DFT results

With RPBE on r2SCAN geometries, we obtain for Au on Rh's site in RhAl (Pm-3m) (remark: not checked against measurements) a solution energy (against bulk Au and bulk Rh) of 2.30 eV.

Calculations on an extra Mn atom in amorphous HfSiO4 (charge +1, Fermi level at mid-gap, mean over cells' lowest sites) with HSE06 on r2SCAN geometries (remark: not checked against measurements; a learned potential made the glass; charge or spin leaves the guest in some cells) yield a solution energy (against a free Mn atom) of -2.59 eV.

With optB86b-vdW on r2SCAN geometries, we obtain for a Ni interstitial in tetragonal N3 Ta4 (I4/mmm) (NaCl-derived structure with ordered structural vacancies) (remark: not checked against measurements) a solution energy (against bulk Ni) of 2.17 eV.

Calculations on N bound to the Si vacancy in cubic Ni1 Si2 (Fm-3m) (N coordination: 3 Si + 1 Ni, incl. E$_f$ of the Si vacancy, μ_N from N$_2$(g), μ_Si from elemental Si) with RPBE on rescaled r2SCAN geometries (remark: not checked against measurements) yield a solution energy (without zero-point energy) of 2.25 eV and a solution energy (with zero-point energy from r2SCAN) of 2.29 eV.

With RPBE on r2SCAN geometries, we obtain for a Si-for-Sc substitution in cubic Al1 Sc1 (Pm-3m) (Δμ$_i$ ≤ 0 and vacancy E$_f$ ≥ 0 as the only bounds on the rich limits, no limits from other compounds) (remark: not checked against measurements; may not be converged with the cell's size) a solution energy (Sc-rich, Si from bulk Si) of 1.29 eV and a solution energy (Al-rich, Si from bulk Si) of 0.42 eV.

With RPBE on r2SCAN geometries, we obtain for an extra Au atom in amorphous Ni60Nb40 (relaxed from the largest voids, mean over sites) (remark: not checked against measurements; a learned potential made the glass) a solution energy (against bulk Au) of 0.81 eV and a solution energy at the easiest hop's saddle (against bulk Au) of 1.85 eV.

Calculations on one N2 molecule in a-InGaZnO$_4$ (lowest-energy site in one cell, centered 2.12 Å from the nearest atom of the pristine glass, shortest contact N–Zn 2.06 Å) with PBE0-D3(BJ) on r2SCAN+rVV10 geometries (remark: not checked against measurements; a learned potential made the glass; bonds of the glass change) yield a solution energy (from the free gas, negative if bound) of 1.25 eV.

With r²SCAN, we obtain for a vanadium-for-Os substitution in cubic Al1 Os1 (Pm-3m) (Δμ$_i$ ≤ 0 and vacancy E$_f$ ≥ 0 as the only bounds on the rich limits, no limits from other compounds) (remark: not checked against measurements) a solution energy (Os-rich, V from bulk V) of 0.33 eV and a solution energy (Al-rich, V from bulk V) of -0.56 eV.

With RPBE on r2SCAN geometries, we obtain for a Bi-for-N substitution in hexagonal N1 Nb1 (P-6m2) (Δμ$_i$ ≤ 0 and vacancy E$_f$ ≥ 0 as the only bounds on the rich limits, no limits from other compounds) (remark: not checked against measurements) a solution energy (Nb-rich, Bi from bulk Bi) of 9.78 eV and a solution energy (N-rich, Bi from bulk Bi) of 11.69 eV.

Calculations on K on Nb's site in NbC (Fm-3m) with RPBE on r2SCAN geometries (remark: not checked against measurements; the ideal crystal is unstable in this method; may not be converged with the cell's size) yield a solution energy (against bulk K and bulk Nb) of 7.30 eV.

Calculations on a Pd-for-Si substitution in orthorhombic Ir1 Si1 (Pnma) with r²SCAN (remark: not checked against measurements) yield a solution energy (against bulk Pd and bulk Si) of 3.06 eV.

Calculations on a Zn-for-Si substitution in hexagonal Pd2 Si1 (P-62m) (most favorable crystallographically distinct site) with RPBE on r2SCAN geometries (remark: not checked against measurements) yield a solution energy (against bulk Zn and bulk Si) of 0.44 eV.

With PBEsol on r2SCAN geometries, we obtain for Zn on Rh's site in RhSi (Pnma) (rich limits set by the pure elements or spontaneous vacancies, ignoring other compounds) (remark: not checked against measurements) a solution energy (Rh-rich, Zn from bulk Zn) of 2.10 eV and a solution energy (Si-rich, Zn from bulk Zn) of 0.33 eV.

With r²SCAN, we obtain for an Au-for-N substitution in orthorhombic Mo1 N1 (Pnma) (Δμ$_i$ ≤ 0 and vacancy E$_f$ ≥ 0 as the only bounds on the rich limits, no limits from other compounds) (remark: not checked against measurements; the perfect host can distort, which makes this less sure) a solution energy (Mo-rich, Au from bulk Au) of 6.49 eV and a solution energy (N-rich, Au from bulk Au) of 7.51 eV.